interstitial H near the polar-face SiO2/4H-SiC interfaces, model 3, Si-face (0001) 4H-SiC/a-SiO2 interface 1, 3.1 Å on the SiO2 side, bonded to 1 O in the +1 state and to 1 Si in the -1 state by r2SCAN (remark: one site in one model; its rebonding leaves an atom further out short of a bond; the defect moves or rebonds away from this site; its depth differs with its charge; the same calculation in HSE06 missed its lab check) -> defect effective U parameter centered on charge state 0 -0.29 eV